Computed values

[HSE06] LaScTa2O8 in P2: formation energy referenced to the P2/c phases of LaTaO₄ and ScTaO₄ = 51.27 meV/atom